Simulation summary

Co₃Pd in P4/mmm, iridium-for-palladium substitution, 1 in every 8 substituted
functional: PBEsol
electronic DOS in a window of about ±0.4 eV centered on the Fermi energy: 1.127 states/eV per atom
spin polarisation of the electronic states near the Fermi level: -58.53 %
net spin magnetisation per cell: 43.3 μB
largest local spin magnetic moment μ_spin: 1.796 μB

Rh₄Si₃Sr in P4/mmm, neutral silicon vacancy (8-fold site), 32-atom supercell, elemental reference states
functional: HSE06
remark: doubtful: it includes the strain energy of another functional's geometry
E_form: 5.2 eV

Li₃Tl in Fm-3m, tin-for-thallium substitution, 1 in every 8 substituted
functional: HISS
electronic DOS in a window of about ±0.4 eV centered on the Fermi energy: 0.332 states/eV per atom

Ru₆SbTi₅ in Immm, (001) slab, 6.5 Å slab
functional: r2SCAN+SOC
vacuum work function: 4.7 eV